HSE06 predicts that the (210) surface of rock-salt BaTe in Fm-3m (ending in BaTe over BaTe, from the bulk band edges) has an E_vac − E_CBM of 2.5 eV. In experiments on BaTe (cubic, Fm-3m), the electron affinity is 1.43 eV (298 K). r²SCAN+U gives the (010) Y₂TiVO₆ surface in P2₁/c (terminated by O over O and Y, from the bulk band edges) an E_vac − E_CBM of 2.8 eV.